r2SCAN gives Sr₅Ge₂N₆ (P2₁2₁2₁) a calculated energy band gap of 2.12 eV. r2SCAN gives AlTaO₄ (P2/c) a bulk modulus B of 231 GPa. r2SCAN gives the (101) surface plane of Ti₂Ta₃B₆ (Cmmm) a surface formation energy of 3.32 J/m2. r2SCAN+rVV10 predicts that a neutral bismuth monovacancy in BiSbTe₃ (R3m) has a vacancy-induced Δμ_tot of 0.00 μ_B. r2SCAN predicts that Nb₆AuIn (P4/mmm) (face: (1 1 0)) has an E_surf of the energetically most favourable (110) termination of 1.32 J/m2. r2SCAN+rVV10 predicts that Mg2Au3 (I4/mmm) has a shear elastic modulus of 31 GPa and an elastic modulus of 85 GPa. r2SCAN+U predicts that KFeF4 (Cmcm) has a shear elastic modulus of 26 GPa and an elastic modulus of 65 GPa. PBEsol gives Ti₂In₃ (P4/m) a V/N of 19.2 Å³ per atom. r2SCAN+U gives perovskite ScVO₃ an OH* binding free energy ΔG_OH of -0.95 eV, an overpotential for the oxygen evolution reaction (OER) of 1.60 V and a reaction free energy of the OH* → O* step of 0.55 eV. HSE06 predicts that ordered ZnSnSb₀.₅As₁.₅ (C2) has a calculated direct gap Eg^dir of 0.53 eV and a calculated fundamental gap including spin–orbit effects of 0.40 eV. r2SCAN+rVV10 gives Mg2SnGeN4 (Pmn21) a net spin moment of 0.00 μB/atom. r2SCAN predicts that Sr₃Ni₇N₄ (Immm) has a volumetric mass density of 5.50 g/cm³, a formation energy with respect to competing phases of 38 meV per atom, a cohesion energy of 4.46 eV per atom and an electronic density of states at the Fermi level N(EF) of 0.36 per eV per atom.